Calculated properties

strontium lead hafnium oxide (SrPbHf2O6) [Imm2] by AK13 → relative permittivity εr (electronic contribution, averaged over directions) 4.625, long-wavelength refractive index n∞ averaged over polarisation directions 2.151
IrSbP [P2_1/c], +3% biaxial strain in the (001) plane by r²SCAN (remark: doubtful) → relative permittivity εr (electronic contribution, averaged over directions) 19.20, long-wavelength refractive index n∞ averaged over polarisation directions 4.382
Al2S2Se [I41md] by DFT-LDA → relative permittivity εr (electronic contribution, averaged over directions) 5.076, long-wavelength refractive index n∞ averaged over polarisation directions 2.253, birefringence (ne − no) -0.059
Fr2Se3 [Cmc21] by r²SCAN (remark: doubtful) → relative permittivity εr (electronic contribution, averaged over directions) 4.353, long-wavelength refractive index n∞ averaged over polarisation directions 2.086